{"formula": "reaction Rh(EtCp)(chd)* + O* → Rh(EtCp)* + cyclo[CH(O)CHCH2CH2CHCH]* on Rh(100)", "case": "chd: 1,3-cyclohexadiene", "xc": "optB88-vdW//rev-vdW-DF2", "remark": "the same calculation in rev-vdW-DF2 missed its lab check; the path may rise further; only an estimate, as no saddle converged", "activation barrier from reactants adsorbed at infinite separation [eV]": 0.54}
{"formula": "a-In–Ga–Zn–O with cation ratio In:Ga:Zn = 5:1:3", "case": "O atom (bonded to 1 In and 3 Zn at 1.97 to 2.27 Å), quenched structure 5, no defects", "xc": "r2SCAN", "remark": "such values missed their lab check; a learned potential made the glass", "NQCC C_Q for ¹⁷O [MHz]": -1.58, "asymmetry parameter η of the electric field gradient tensor": 0.79}
{"formula": "rutile TiO2, clean (110) surface", "case": "ordered monolayer of the carboxylic acid C3H6O2 (R-COOH → RCOO* + H*, R = ethyl, H* on a surface anion), 2-molecule cell, 3.49 molecules/nm²", "xc": "BEEF-vdW on rev-vdW-DF2 geometries", "remark": "not checked against measurements; sensitive to the slab's thickness; protons moved, so the layer isn't quite the equation's product", "reaction energy per molecule relative to the uncoated surface and gas-phase molecules (negative = favorable) [eV]": -1.27}
{"formula": "zinc at the Σ19 (331)[1-10] symmetric tilt grain boundary in face-centered cubic copper", "case": "ground-state solute position, one solute per 1.11 nm² of boundary", "xc": "r2SCAN", "nearest Cu neighbor distance of the Zn solute [angstrom]": 2.54, "Bader charge of the Zn solute [e]": 0.27, "volume of the Voronoi polyhedron around the Zn solute [Å^3]": 12.4}